tetragonal ordered Al0.5In0.5N (P4/mmm) by r2SCAN (remark: doubtful: it includes the strain energy of another functional's geometry) → energy of mixing from AlN and InN in the Fm-3m structure 322.1 meV/atom